DFT results

[r²SCAN+rVV10 with HSE06 band edges] ordered In0.75Al0.25As [P-43m], Ge substitutional on In (GeIn), atomically ordered alloy (remark: this method missed its lab check): most positive thermodynamically stable charge state = 1 e, lowest stable charge state = 0.00 e
[r2SCAN] InAs (F-43m) with Tl on 3.12% of the In sites (5.6×10²⁰ cm⁻³), periodic array of neutral dopants, at the undoped r2SCAN+rVV10 lattice (remark: not checked against measurements): average relative lattice constant change expected on relaxing the supercell = 0.072 %, dopant lattice expansion coefficient β = (Δa/a)/N = 1.30 Å^3, computed ΔE_g from dopant-induced strain only = -0.012 eV
[ωB97M-V//ωB97X-D3(BJ)] the gas-phase ion-pair formation e⁻ + MoHF2 → MoF2⁺ + H⁻ + e⁻ (remark: not checked against measurements): 0 K thermochemical threshold energy = 10.62 eV
[DD-RSH-CAM] o-HfO2 [Pca21], Ar interstitial (Ar_i): Ar–Hf nearest-neighbour bond length for charge +4 = 2.43 angstrom, Ar–O nearest-neighbour bond length for charge 0 = 2.39 angstrom, Ar–O nearest-neighbour bond length for charge -2 = 2.39 angstrom
[r²SCAN+rVV10] bare CoSi2(111), ending in a Si-Co-Si trilayer, surface Co atom (bonded to 7 Si, and to Ta of the adsorbate; 0.2 Å below the adsorbate-free surface's top heavy atom) beside reacted Ta(NMe2)5 (split into C8H24N4Ta (on Co and Si) and C2H6N (on Si)), coverage 0.91 per nm² (remark: other products may be lower): shortest Co-Si bond distance = 2.24 angstrom, max. Co-Si bond distance = 2.60 angstrom, Co–Ta bond length to the adsorbate = 2.77 angstrom
[r²SCAN+rVV10] amorphous SiO2 with 4.1×10¹⁴ OH/cm², inhibitor layer of butyltrihydroxysilane (bound by Si(nBu)(OH)3 + H* → SiC4H11O2* + H2O), 1.45 nm² periodic slab, molecular surface concentration 0.7 nm⁻² (remark: one patch of a glass that a learned potential made; the slab has a lower form): projected vdW area of the molecules per unit surface area, overlaps counted once = 0.29, largest pinhole diameter = 8.0 angstrom, average adsorbate height above the surface (to the top atom of each molecule) = 3.0 angstrom
[r2SCAN] interstitial hydrogen in a monoclinic HfO2(001) stack between TaN(001) electrodes, interface #1, 1.8 Å from the electrode's outermost atomic layer, 7.5×10¹³/cm² (remark: one site in one model; includes a wider rearrangement of the stack; only its sign was checked against measurements): change in n-type Schottky barrier height, ΔSBH_n (positive with rising EWF) = 0.03 eV
[r²SCAN+rVV10] Si3N4 (amorphous, 4.3 NH2 + 4.3 NH per nm²), N atom (in C6H18HfN3; bonded to 2 C and Hf; N-C 1.45 Å, N-Hf 2.07 Å) of the adsorbed product of the step N-H* + Hf(NMe2)4 → N-Hf(NMe2)3* + HNMe2, θ = 0.86 nm⁻² (remark: one small patch, and a learned potential made the glass; the surface is metastable, as it has a lower form; the product may have lower forms): perpendicular height above the outermost heavy atom of the adsorbate-free substrate = 1.8 angstrom
[r²SCAN+rVV10] bare W(110), surface W atom (bonded to 10 W, and to 2 N of the adsorbate; level with the adsorbate-free surface's top heavy atom; one of 2 alike) beside intact adsorbed N2, coverage 0.88 per nm²: shortest W-W bond distance = 2.68 angstrom, maximum W–W bond length = 3.29 angstrom, W–N bond length to the adsorbate = 2.21 angstrom
[transition-state theory on r²SCAN-D4//PBE0-D3(BJ) with Lindemann falloff] gas-phase reaction Hacac → CH3C(O)CHCCH2 + H2O, Hacac: acetylacetone (enol) (remark: the same calculation in ωB97M-V missed its lab check on main-group rates): log10 of the first-order rate constant in s⁻¹ at 300 °C under 100 Pa of N2 = -20.4
[HSE06 on r²SCAN geometries] a-InGaZnO4 (cooling rate 270 K/ps), In atom (neighbours O at 2.00, 2.05 and 2.15 Å; nearest metal Zn at 3.01 Å; 1.62 Å from the defect) with the most spin in its sphere at an O vacancy (charge +1; the missing O was bonded to 1 In and 3 Zn; nearest metals In at 1.6 Å, Zn at 1.9 Å, Zn at 2.3 Å, Zn at 2.4 Å and Ga at 3.6 Å) (remark: not checked against measurements; a learned potential made the glass; this method's Ga and In couplings were 30 to 70% too small in two measured radicals; the isotropic part lacks core polarization; this form is never the stable one in HSE06): ¹¹⁵In hyperfine tensor average (A_xx + A_yy + A_zz)/3 = 2283 MHz, ¹¹⁵In HFCC (smallest-magnitude principal component) = 2191 MHz, ¹¹⁵In HFCC (intermediate-magnitude principal component) = 2192 MHz, ¹¹⁵In hyperfine interaction along the principal axis of strongest coupling = 2466 MHz
[r²SCAN+rVV10] layered hexagonal phase of GaN with an indium cation fraction of 33.3%, constrained to stay flat, film constrained in plane to the (0001) net of the wurtzite phase, equibiaxial strain -3%, alloy modeled by one Ga32In16N48 SQS (remark: not checked against measurements): lattice parameter a = 3.197 angstrom, lattice parameter c = 6.054 angstrom
[HSE06 on r²SCAN geometries] Ga2O3 in the amorphous state, Ga atom (neighbours O at 1.82, 1.92, 1.94 and 1.95 Å; H at 1.77 Å; nearest metal Ga at 3.10 Å; 1.77 Å from the defect) at interstitial H (charge 0; as H on metal; nearest metals Ga at 1.8 Å, Ga at 2.3 Å, Ga at 2.7 Å, Ga at 3.0 Å and Ga at 3.0 Å) (remark: a learned potential made the glass; this method's Ga and In couplings were 30 to 70% too small in two measured radicals; the isotropic part lacks core polarization; this form is never the stable one in HSE06): isotropic ⁶⁹Ga hyperfine interaction A_iso = -106 MHz, ⁶⁹Ga principal HFCC (smallest in magnitude) = -78.0 MHz, intermediate-magnitude principal component of the gallium-69 hyperfine interaction = -119 MHz, ⁶⁹Ga hyperfine principal value (largest in magnitude) = -122 MHz
[r²SCAN+rVV10] RuO4/wz-ZnO(10-10), hydroxylated (terminal OH: 3.0 nm⁻², bridging OH: 3.0 nm⁻², H2O: 3.0 nm⁻²), intact molecule, surface coverage 0.75 nm^-2: surface preparation energy (distortion to the adsorption geometry) = 0.02 eV, E(adsorbate in adsorbed geometry) − E(relaxed free adsorbate) = 0.01 eV, E_int between the deformed adsorbate and surface = -0.66 eV, nonlocal correlation contribution to the adsorption energy (dispersion) = -0.30 eV, zero-point energy change upon adsorption (ΔZPE) = 0.01 eV, highest harmonic wavenumber of the adsorbate = 981 cm-1
[HSE06] o-HfO2 (Pca2₁, polar) with 4.69% of O sites vacant and uncompensated, σ = 0, Hf32O61 supercell (remark: not checked against measurements): computed energy band gap (counting any defect levels) = 1.74 eV
[RPBE] F at the Σ5 (001) twist GB in fcc Ir, A = 0.74 nm² per solute (remark: only its sign in r2SCAN was checked against measurements): Rice-Wang ΔW_sep per solute, most favorable free-surface site on either side of the fracture (< 0 embrittling) = -3.02 eV
[r²SCAN ΔSCF on r²SCAN+rVV10 geometries] amorphous Al2O3 with 7.2 OH per nm², surface Al atom (bonded to 5 O, and to I of the adsorbate; 2.0 Å below the adsorbate-free surface's top heavy atom) beside intact adsorbed HfI4, coverage 0.90 per nm² (remark: its lab check passed, but had no case like this; one small patch, and a learned potential made the glass; the surface is metastable, as it has a lower form; a bond of the surface opens): Al 2p3/2 BE shift from the substrate signal = 0.39 eV, initial-state contribution to the Al 2p3/2 core-level shift relative to the substrate peak = 0.67 eV, relaxation contribution to the Al 2p3/2 chemical shift with respect to the substrate peak = -0.28 eV
[DD-r²SCAN] diamond (C), Ni on a lattice site (NiC), spin state with total moment 3 μB for defect charge -1 and 2 μB for defect charge -2 (remark: the carrier changes its orbital on the way; from an extrapolated curve; such barriers missed their lab check, and real ones can be far lower): electron capture barrier E_b (classical, CCD, initial charge state q = -1) = 0.37 eV
[LDA on PBEsol geometries] Al3Sc [Pm-3m], randomly placed Al vacancies, 12.0 per 100 lattice sites, or 16% of the Al sites: N(E_F) = 0.46 states/(eV atom)
[B2GP-PLYP-D3(BJ)//ωB97X-D3(BJ)] dissociative electron capture by gaseous CdH2 to give CdH⁻ and atomic hydrogen (remark: not checked against measurements): 0 K thermochemical threshold energy = 2.02 eV
[r²SCAN on r²SCAN+rVV10 geometries] bare (0001)-oriented cobalt surface, reacted AsH3 (split into As (on Co) and 3 × H (on Co)), θ = 1.19 nm⁻² (remark: other products may be lower): Φ (with adsorbate) = 5.01 eV
[rev-vdW-DF2 on r²SCAN+rVV10 geometries] Si32P4O74 supercell representing PSG with Si/P = 8, reaction Si-O + HF → Si-F + H-O of one molecule with one Si-O bond, breaking one 1.62 Å bond, chosen for its low saddle-point energy, between an attacked Si with 4 O ligands and a leaving O linking 2 Si at an angle of 132° (remark: the same calculation in r2SCAN+rVV10 missed its lab check on reaction energies; the glass is a bond-switching model): reaction energy relative to the gas-phase molecule and the pristine glass (negative = exothermic) = -0.45 eV
[ωB97M-V without VV10//ωB97X-D3(BJ)] gaseous BCl3(NMe3), name: trichloro(trimethylamine)boron: μ_tot = 6.58 D
[r2SCAN] Al [Fm-3m], substitutional Ti-P pair (both on Al sites), 108-site supercell, pair separation 2.57 Å, lattice-site separation 2.82 Å, 4 common host neighbors: shortest phosphorus-aluminum distance = 2.72 angstrom, off-centre shift of phosphorus relative to its lattice site = 0.21 angstrom
[r²SCAN+rVV10//rev-vdW-DF2] surface reaction CH3CH* → CH2CH* + H* on the Ni-terminated δ-Ni2Si(100) surface (axes b < a < c) (remark: the same calculation in rev-vdW-DF2 missed its lab check): E_TS − E_IS, with the adsorbed reactant as initial state = 0.21 eV
[PBE0-D3(BJ)//ωB97X-D3(BJ)] gaseous SbMe2(SMe), name: (methanethiolato)dimethylantimony (remark: not checked against measurements): VIE = 8.20 eV, IE_ad = 7.75 eV, EA (adiabatic) = 0.08 eV, VDE (anion) = 0.80 eV
[rev-vdW-DF2//r²SCAN+rVV10] Nb(110) with 0.8 Br/nm² on the terrace, etch step *NbBr4 + *Br → NbBr5(g) (the Nb is an adatom, and takes Br from the terrace), 1.23 nm^2 surface supercell (remark: not checked against measurements): ΔE to the separated products = 7.58 eV
[a collision-limit estimate on r²SCAN-D4//PBE0-D3(BJ)] gas-phase reaction BMe2(CH2SiMe3) → BMe2 + CH2SiMe3 (remark: not checked against measurements): maximum possible log10 k∞ at 200 °C, k∞ in s⁻¹ = -24.5, maximum possible log10 k∞ at 300 °C, k∞ in s⁻¹ = -16.6, maximum possible log10 k∞ at 400 °C, k∞ in s⁻¹ = -11.1
[r2SCAN] amorphous indium gallium zinc oxide with an atomic ratio of In:Ga:Zn = 2:1:2, In atom (neighbours O at 2.11, 2.14, 2.15 and 2.30 Å; nearest metal Ga at 2.97 Å; 1.7 Å from the defect) with the most spin in its sphere at an O vacancy (charge +1; the missing O was bonded to 2 In and 1 Ga; nearest metals In at 1.7 Å, In at 2.1 Å, Ga at 2.1 Å, Ga at 3.2 Å and Zn at 3.4 Å) (remark: not checked against measurements; a learned potential made the glass; it may ionize in a larger cell; this method's Ga and In couplings were 30 to 70% too small in two measured radicals; the isotropic part lacks core polarization; this form is never the stable one in HSE06): ¹¹⁵In hyperfine tensor average (A_xx + A_yy + A_zz)/3 = 2494 MHz, ¹¹⁵In HFCC (smallest-magnitude principal component) = 2427 MHz, ¹¹⁵In HFCC (intermediate-magnitude principal component) = 2434 MHz, ¹¹⁵In hyperfine interaction along the principal axis of strongest coupling = 2622 MHz
[CCSD(T)//ωB97X-D3(BJ)] gas-phase dissociative ionization e⁻ + iPrCpH → C7H9⁺ (SMILES C[CH]C1=CC=CC1) + CH3 + 2 e⁻, parent molecule: 1-isopropylcyclopentadiene: 0 K thermochemical threshold energy = 9.55 eV
[rev-vdW-DF2] the reaction Ir(CO)* → Ir* + CO* on Si-terminated IrSi(011) (axes b < a < c) (remark: this method puts whole depositions too far uphill): reaction energy relative to isolated adsorbed species, without coadsorbate interactions = 0.98 eV
[a collision-limit estimate on CCSD(T)//PBE0-D3(BJ)] gas-phase reaction CrCl3 → CrCl2 + Cl (remark: not checked against measurements; a large T1 diagnostic): maximum possible log10 k∞ at 200 °C, k∞ in s⁻¹ = -14.3, maximum possible log10 k∞ at 300 °C, k∞ in s⁻¹ = -8.9, maximum possible log10 k∞ at 400 °C, k∞ in s⁻¹ = -5.1